Computed values

amorphous InGaZnO₄ (a-InGaZnO₄), In atom (neighbours O at 2.10, 2.13, 2.15, 2.23, 2.26 and 2.40 Å; nearest metal Zn at 3.07 Å; 4.02 Å from the defect) at an O vacancy holding one H (charge 0; as H on metal; the missing O was bonded to 1 In, 1 Ga and 1 Zn; nearest metals Ga at 1.6 Å, In at 1.8 Å, Ga at 2.6 Å, Ga at 3.5 Å and Ga at 3.6 Å) / HSE06 on r2SCAN geometries (remark: not checked against measurements; a learned potential made the glass; the structure isn't a minimum in HSE06; this method's Ga and In couplings were 30 to 70% too small in two measured radicals; the isotropic part lacks core polarization; this form is never the stable one in HSE06) / ¹¹⁵In isotropic hyperfine coupling constant: 56.6 MHz / smallest-magnitude principal value of the ¹¹⁵In hyperfine tensor: 54.7 MHz / principal ¹¹⁵In hyperfine coupling constant of intermediate magnitude: 54.7 MHz / ¹¹⁵In hyperfine coupling tensor principal component (largest in magnitude): 60.4 MHz